a (21$\bar{3}$0)-oriented BAs surface [P6$_{3}$mc] was studied in r2SCAN+rVV10, where its surface energy equals 1.75 J/m^2. The (114) surface of Mg2SnP2Te [I-4m2] was studied in r2SCAN+rVV10, where its surface energy equals 0.73 J/m^2. a (02$\bar{2}$1)-oriented PdCs$_{6}$I$_{4}$ surface [R$\bar{3}$c] was studied in r2SCAN+rVV10, where its surface energy equals 0.22 J/m^2. Within r2SCAN+rVV10, a (0001)-oriented Ga$_{2}$PtNa surface [P$\bar{3}$m1] is found to have a surface energy of 0.28 J/m^2. Within r2SCAN+rVV10, the (0001) surface of SnGe3Te4 [R3m] is found to have a surface energy of 0.42 J/m^2. Within r²SCAN, the (011) surface of Nb6O [P-1] is found to have a surface energy of 2.01 J/m^2. Within r²SCAN, a (100)-oriented WTe$_{3}$O$_{12}$ surface [P$\bar{1}$] is found to have a surface energy of 1.29 J/m^2. Within r2SCAN+D4, a (001)-oriented NiTeSe surface [Pmn2$_{1}$] is found to have a surface energy of 0.50 J/m^2. Within RPBE, a (110)-oriented CrB-type NiB surface (no spin) is found to have a surface energy of 1.62 J/m^2. The (104) surface of Ti2WO [P4/nmm] was studied in r²SCAN, where its surface energy equals 2.31 J/m^2. a (10$\bar{1}$4)-oriented ScCsSeS surface [R3m] was studied in r2SCAN+rVV10, where its surface energy equals 0.38 J/m^2. a (111)-oriented Ru$_{2}$MnTa surface [Fm$\bar{3}$m] was studied in r²SCAN, where its surface energy equals 2.87 J/m^2.